Calculations on Os3MgB4 (No. 63) with r2SCAN yield an energy of formation of -0.26 eV per atom.
With r2SCAN, we obtain for Sc2CaSiN4 (No. 63) an energy of formation of -1.72 eV per atom.
With r2SCAN, we obtain for PtPd5Zr2 (No. 55) an energy of formation of -0.88 eV per atom.
With r2SCAN, we obtain for Mo5V4Ti (No. 123) an energy of formation of -0.10 eV per atom.
Calculations on Rb3NpPu3S8 (R-3m) with r2SCAN+rVV10 yield an energy of formation of -1.94 eV per atom.
Calculations on AlRuZr (No. 62) with r2SCAN yield an energy of formation of -0.67 eV per atom.
With r2SCAN+rVV10, we obtain for C13H16Cl2N4O4S (P-1) an energy of formation of -0.25 eV per atom.
With r2SCAN, we obtain for BiYCa2O6 (No. 148) an energy of formation of -2.64 eV per atom.
Calculations on Zn2RuSc3 (No. 65) with r2SCAN yield an energy of formation of -0.51 eV per atom.
With r2SCAN, we obtain for V2RbCsO6 (No. 15) an energy of formation of -2.53 eV per atom.
Calculations on TiTlCsTe3 (No. 15) with r2SCAN+rVV10 yield an energy of formation of -0.82 eV per atom.
With r2SCAN, we obtain for Sc3CBr3 (P21/m) an energy of formation of -1.50 eV per atom.